Simulation summary

Within DFT-r2SCAN, tetragonal (P42/nmc) ZrO2 with La on 6.25% of the cation sites, Si on 3.12% of the cation sites and compensating vacancies on 1.56% of the O sites (stress-free, one quasi-random Zr29La2SiO63 cell) (remark: the same calculation in r2SCAN+rVV10 missed its lab check) is found to have a tr(ε^S)/3 (static, relative) of 39.5, a smallest principal component of the clamped static dielectric tensor of 21.7, an intermediate principal static dielectric constant at constant strain of 48.0 and a highest principal static relative permittivity at constant strain of 48.7.
A N interstitial defect in diamond cubic silicon (charge 0, spin 1/2, about Cs symmetry, nucleus: Si with 1 N at 1.78 Å and 4 Si at 2.33 to 2.65 Å, 2.65 Å from the atom with the most spin) was studied in DFT-HSE06 (remark: rough, as it's sensitive to the k-mesh; the isotropic part lacks core polarization), where its ²⁹Si a_iso equals -15.2 MHz and its b(²⁹Si) (A∥ = a + 2b) equals -1.76 MHz.
Within PBEsol with a finer k-mesh on r²SCAN+rVV10 geometries, a zero-bias junction of w-GaN(0001) with Ti-terminated TiN(111) on both sides (film: 8 cation layers, single domain, electrodes: cubic (B1) TiN strained to film, interfaces: abrupt) (remark: the same calculation in r2SCAN+rVV10 missed its lab check; the electrode is strained by up to 6.6%; carriers spilled into the film in r2SCAN+rVV10, so barriers and fields reflect a pinned band edge, not the interface; includes any change in the interface's bonding) is found to have a change in electron barrier height on polarisation reversal (pointing away from the electrode minus towards it) of -0.59 eV.
An O atom (neighbours Zn at 1.93 Å (which has 4 O), Zn at 1.98 Å (5 O), Ga at 2.07 Å (6 O), In at 2.11 Å (6 O)) in melt-quenched amorphous InGaZnO4 (quench rate 270 K/ps) (sample 1, generated by quenching, no defect introduced, smeared by 1 eV, energy axis anchored to the peak position measured for ZnO) was studied in LAK with a full core hole on r²SCAN geometries (remark: not checked against measurements; a learned potential made the glass), where its O K-edge σ_abs at peak 1 of 3 equals 1.23 Mb, its O K-edge XAS peak cross-section (peak 2 of 3) equals 0.64 Mb and its σ_peak (O K-edge XAS, peak 3 of 3) equals 0.62 Mb.
The band of the C-H stretch of CH bonded to two C and Hf (the higher in wavenumber of 2 such; 4 modes per cell) at the reacting site after the step O-H* + Hf(MeCp)2Me(OMe) → O-Hf(MeCp)2(OMe)* + CH4 on hydroxyl-covered (0001) face of alpha-Al2O3 with 15.3 bridged OH groups/nm² (1.4 nm² surface cell) was studied in DFT-PBEsol (remark: not checked against measurements; the product may have lower forms; rough, from few k-points), where its IR intensity per cell summed over both in-plane directions equals 95 km/mol.
Within PBEsol ΔSCF on HSE06 geometries, an N atom (bonded to 1 Si at 1.80 Å and 3 Ga at 1.95 to 1.99 Å; 0.7 Å into the GaN from the interface) in a stack of Si3N4/GaN(1-100) stack (remark: atoms' shifts narrowly missed their lab check; one small model of the interface) is found to have a ΔE_B(N 1s) referenced to the average line position inside the GaN of 0.37 eV, a N 1s XPS shift (initial-state part, referenced to the average peak position inside the GaN) of 0.17 eV and a N 1s binding-energy shift due to final-state effects (reference: average line inside the GaN) of 0.20 eV.
the splitting of adsorbed O2 into 2 adsorbed oxygen atoms on the iridium (111) surface bearing 1.9 acetylacetonate groups per square nanometer (1.61 nm² cell, acac: acetylacetonate) was studied in RPBE//rev-vdW-DF2 (remark: the barrier may be too high, as the path starts above the reactants' lowest state; the clean surface's cell may differ in width; the top lies below the separated reactants or products), where its ΔE_a,app (covered − clean), with gas-phase reference states equals -0.18 eV.
the gas-phase dissociative electron attachment e⁻ + GaH2(NMe2) → GaH2 + NMe2⁻ was studied in CCSD(T)//ωB97X-D3(BJ) (remark: not checked against measurements), where its minimum energy thermochemically required for the reaction at 0 K equals 3.06 eV.